DFT results

Within RPBE on rescaled r2SCAN geometries, cleavage fracture on a (111) plane decorated with Ru_Cu substitutional defects in Cu in Fm-3m, #225 (Γ_Ru = 9.04 nm⁻² (1 per 2 primitive 2D cells), cell charge q = 0, cleaved between atomic planes spaced by 2.06 Å) (remark: not checked against measurements) is found to have a change in work of separation per Ru solute atom vs. the undoped crystal, without surface relaxation of 0.31 eV, an ideal cleavage strength (rigid separation, estimated at the opening where the r2SCAN stress peaks) of 20.9 GPa and a peak traction change Δσ_max/σ_max,0 relative to the pure crystal (estimated at the r²SCAN peak opening) of 20.9 %.